Computed values

DFT (r2SCAN) gives migration of the Sn_{Zr}–V_{Zr} pair in monoclinic ZrO2 (net charge -4) (remark: this method missed its lab check) a diffusion barrier along [0 0 1] of 2.37 eV.

HSE06 on a learned potential's paths gives Mg diffusion via vacancies in chalcopyrite MgGeP2 (ion charge: 2, path: the easiest) an E_mig of 0.65 eV.

DFT (r2SCAN) gives diffusion of interstitial Be in bixbyite Y2O3 (doubly positive) an Em (3D) of 2.00 eV.

HSE06 on a learned potential's paths predicts that Ba diffusion via vacancies in orthorhombic Ba2SiO4 (ion charge: 2, path: the easiest) has an E_mig of 1.55 eV.

DFT (r2SCAN) gives diffusion of interstitial Ca in diamond-cubic Ge (doubly positive) an Em (3D) of 1.41 eV.

HSE06 on a learned potential's paths gives As migration by the interstitial mechanism in Ga4SbAs3 [P-43m] (path: the easiest) an E_mig of 0.68 eV.

RPA+ on r2SCAN's orbitals gives Mg migration by the interstitial mechanism in SiC (3C, charge +2) (remark: this method missed its lab check) an Em (3D) of 2.65 eV.

hybrid DFT (HSE06) predicts that In migration by the interstitial mechanism in Al2O3 [R-3c] (corundum, charge +3) has an Em (3D) of 3.27 eV.

CCSD(T) embedded in RPA+ gives Al migration by the interstitial mechanism in Si3N4 (β-phase, charge +1) (remark: this method missed its lab check) a diffusion barrier along [0 0 1] of 0.45 eV.

CCSD(T) embedded in RPA+ gives N migration by the interstitial mechanism in TiO2 (rutile, charge +3) (remark: this method missed its lab check) an Em (3D) of 1.00 eV.

r2SCAN on a learned potential's paths gives Al diffusion via vacancies in L12 ScAl3 (path: the easiest) an E_mig of 1.04 eV.

DFT (r2SCAN) gives Ga migration by the interstitial mechanism in ZnO [P63mc] (wurtzite, charge +3) (remark: In r2SCAN a form with the displaced host atom further from the guest, or the host further rearranged, lies up to 0.3 eV below the lowest compact form) an E_mig within the (0 0 1) plane of 1.34 eV and an upper bound on the 3D migration barrier of 1.56 eV.

DFT (r2SCAN) gives diffusion of interstitial H in rhombohedral YOF (singly positive) (remark: this method missed its lab check) an E_mig (within the (0 0 1) plane) of 0.37 eV.

RPA+ on r2SCAN's orbitals gives Ar migration by the interstitial mechanism in SiGe (ordered zinc-blende, charge 0) an Em (3D) of 1.42 eV.

DFT (r2SCAN) predicts that diffusion of interstitial Fe in ordered ferroelectric HfZrO4 (net charge 0, unpaired electrons: 2) has a migration energy barrier along the [1 0 0] direction of 1.71 eV, an upper bound to the energy barrier for 2D migration in the (0 1 0) plane of 1.89 eV and an upper bound on the 3D migration barrier of 2.97 eV.

RPA+ on HSE06's orbitals predicts that Ar migration by the interstitial mechanism in BN (zinc-blende, charge 0) (remark: this method missed its lab check) has an Em (3D) of 1.22 eV.

hybrid DFT (HSE06) gives diffusion of interstitial N in cuprite Cu2O (singly positive, unpaired electrons: 2) (remark: In earlier runs, with structures that HSE06 relaxed itself, its barrier was 1.04 eV, so r2SCAN's may not suit this or the later methods; this method missed its lab check) an Em (3D) of 1.15 eV.

DFT (r2SCAN) predicts that diffusion of interstitial Cr in zinc blende BAs (singly positive, unpaired electrons: 5) has an Em (3D) of 1.71 eV.

DFT (r2SCAN) predicts that Ge migration by the vacancy mechanism in W [Im-3m] (bcc, on W's site, paired with a vacancy of W) has an Em (3D) of 2.26 eV, a peak energy of the highest guest-atom jump of 0.20 eV, a diffusional activation energy of 5.30 eV, a single-vacancy formation energy of 3.67 eV and a vacancy–solute binding energy (positive values indicate attraction) of 0.64 eV.

DFT (r2SCAN) predicts that C migration by the interstitial mechanism in LiTaO3 [R3c] (rhombohedral, charge +4) (remark: In r2SCAN a form with the displaced host atom further from the guest, or the host further rearranged, lies up to 0.2 eV below the lowest compact form) has an Em (3D) of 1.64 eV.

RPA+ on HSE06's orbitals gives Sn migration by the interstitial mechanism in C (diamond-cubic, charge +2) (remark: r2SCAN's barrier changed by -0.55 eV from the smaller supercell to the larger, so it may not be converged in the cell's size; In r2SCAN a form with the displaced host atom further from the guest, or the host further rearranged, lies up to 0.5 eV below the lowest compact form; In earlier runs, with structures that HSE06 relaxed itself, its barrier was 4.29 eV, so r2SCAN's may not suit this or the later methods; HSE06's own value at that k-point differs by 0.38 eV from that with the cell's usual sampling, so the defect's levels disperse or its state differs) an Em (3D) of 3.96 eV.

r2SCAN on a learned potential's paths gives diffusion of interstitial Ca in orthorhombic CaScO(BO3) [Pnma, No. 62] (ion charge: 2, path: the easiest) an E_mig of 0.54 eV.

RPA+ on r2SCAN's orbitals gives diffusion of interstitial K in monoclinic HfO2 (singly positive) (remark: this method missed its lab check) a diffusion barrier along [0 1 0] of 2.37 eV.

DFT (r2SCAN) predicts that diffusion of interstitial C in fcc Pt has an Em (3D) of 1.17 eV.